Simulation summary

According to PET-OMat-S (machine-learned potential), ScCo6InN2 [No. 123] (biaxially strained by -3% in the (001) plane) has an elastic strain energy of 21.65 meV per atom and an average in-plane stress (σ_xx + σ_yy)/2 (tensile > 0) of -10.80 GPa.
According to EAM (force field), TiW4 [No. 69] (biaxially strained by +0.8% in the (001) plane) has an elastic strain energy of 3.069 meV per atom and an average in-plane stress (σ_xx + σ_yy)/2 (tensile > 0) of 3.737 GPa.
According to PET-MAD-S 1.6 (machine-learned potential), CaCdSn [P-62m] (+2.25% shear strain between [11-20] and [1-100]) has an elastic strain energy of 1.110 meV per atom and a shearing stress of 0.629 GPa.
According to r2SCAN, In6As5N [No. 157] (biaxially strained by +1.2% in the (0001) plane) has an elastic strain energy of 2.775 meV per atom and an average in-plane stress (σ_xx + σ_yy)/2 (tensile > 0) of 1.540 GPa.